First-principles data

[r2SCAN meta-GGA] amorphous phase of InGaZnO4 (3 K/ps quench), Ga atom (bonded to 4 O; 2.66 Å from the defect) at interstitial H (charge -1; as a hydroxyl; nearest metals Ga at 2.2 Å, In at 2.5 Å, Zn at 2.6 Å, Ga at 2.7 Å and Ga at 2.8 Å) (remark: such values missed their lab check; a learned potential made the glass; it may ionize in a larger cell; metals trap two of the electrons, and in HSE06 such forms are almost never as stable as charge +1; includes a lasting rearrangement of the glass): NQCC C_Q for Ga-71 = 12.6 MHz, asymmetry parameter of the nuclear quadrupole interaction = 0.29
[ωB97M-V//ωB97X-D3(BJ)] gas-phase dissociative electron attachment e⁻ + Nb(NtBu)(NEt2) → Nb(NEt2) + NtBu⁻ (remark: not checked against measurements; a ground state's spin is unsure): thermodynamic threshold (T = 0 K) = 4.78 eV
[r2SCAN meta-GGA] titanium trialuminide in I4/mmm, #139, B trapped at a vacancy of Ti (remark: not checked against measurements; a site further from the vacancy may bind it more): log₁₀ c_v for 50% B trapping at 100 °C (c_v in vacancies per host atom) = -3.0, log₁₀ c_v for 50% B trapping at 400 °C (c_v in vacancies per host atom) = -2.3, log₁₀ c_v for 50% B trapping at 800 °C (c_v in vacancies per host atom) = -2.0
[DFT (PBEsol)] molybdenum in Im-3m, #229, step along [0-11] (that of faces tilted towards (100)) on the (211) surface, unreconstructed, monatomic step, from vicinal (311), terrace width 7.2 Å: relaxation-induced lowering of the step energy E_step per repeat unit along the edge = 66 meV, broken-bond count per step-edge repeat length (terrace contribution subtracted, neighbour cut-off 3.25 Å) = 0.67, period along the step edge = 4.42 Å, step height = 1.28 Å
[transition-state theory on rev-vdW-DF2//r2SCAN+rVV10] pristine W(110), reaction Hf(NEtMe)4 → C12H31HfN4* + H* (by C-H scission; Hf(NEtMe)4 = tetrakis(ethylmethylamido)hafnium) at a full inhibitor layer of trimethoxy(propyl)silane (bound by Si(nPr)(OMe)3 → SiC5H13O2* + CH2O* + ½ H2; 2.0 per nm²), less one molecule per cell,, at a gas pressure of 10 Pa, in a 1.48 nm² simulation cell (remark: not checked against measurements; an unconfirmed saddle; the reference layer relaxed to a lower form; with estimated vibrations): Arrhenius activation energy E_a with the adsorbed state as initial state, T = 250 °C = 0.40 eV, log10 of the rate constant from the adsorbed state in s⁻¹ at 250 °C = 5.6, decadic logarithm of the reverse reaction rate constant, k in s⁻¹, at 250 °C = 5.9, log10 of the probability of reaction per gas-surface collision at 250 °C = -4.6
[optB88-vdW//rev-vdW-DF2] loss of one F atom from adsorbed SiF3N(CH3)2 to the Ni/Si-terminated NiSi(111) surface, leaving SiF2N(CH3)2* and F* (remark: not checked against measurements): reaction energy relative to isolated adsorbed species, without coadsorbate interactions = -1.26 eV
[ωB97M-V//ωB97X-D3(BJ)] gas-phase fragmentation of the WH2⁻ anion to H⁻ and neutral WH (remark: not checked against measurements): dissociation energy D_0 = 2.89 eV
[HSE06 on r2SCAN geometries] amorphous In-Ga-Zn-O (In:Ga:Zn = 1:1:4), Zn atom (bonded to 5 O; 2.49 Å from the defect) at interstitial H (charge +1; as a hydroxyl; nearest metals In at 2.5 Å, Zn at 2.5 Å, Zn at 2.5 Å, Zn at 2.7 Å and In at 2.8 Å) (remark: such values missed their lab check; a learned potential made the glass; includes a lasting rearrangement of the glass): nuclear quadrupole coupling constant C_Q of ⁶⁷Zn = 17.4 MHz